First-principles data

r2SCAN+U predicts that Li₅Ni₃Co₂O₁₀ (No. 2) has a calculated minimum direct band gap of 0.60 eV. HSE gives C₁₈H₂₂CuN₄O₆ (No. 2) a calculated minimum direct band gap of 4.04 eV. GW (G0W0 from r2SCAN) predicts that CH4N3Rb (Pnma) has a calculated minimum direct band gap of 6.62 eV, a Z(VBM) of 0.79, a Z_CBM of 0.85, a calculated E_g^SOC of 6.62 eV and a calculated E_g^dir (with SOC) of 6.62 eV. HSE predicts that pyrochlore samarium zirconate (remark: 4f levels left out) has a calculated minimum direct band gap of 4.88 eV. r2SCAN+rVV10 predicts that AcTeCl (P4/nmm) has a calculated minimum direct band gap of 1.27 eV and a calculated E_g^SOC of 0.99 eV. HSE predicts that Sr2ScOsO6 (P21/c) has a calculated minimum direct band gap of 2.12 eV. HSE gives SrCd₂ZnF₈ (No. 2) a calculated minimum direct band gap of 5.99 eV and a calculated E_g^SOC of 5.80 eV. HSE gives PrSiP₃ (No. 33) (remark: 4f levels left out) a calculated minimum direct band gap of 0.95 eV.